First-principles data

aqueous [NbOCl(OH)4]²⁻, distorted octahedral, singlet / ωB97M-V/SMD//B3LYP-D4 with no outer waters / WBI(Nb–Cl) 0.20 / Nb–oxo Wiberg bond index 1.70 / lowest Nb–OH WBI 0.61 / highest WBI among the Nb–OH bonds 0.72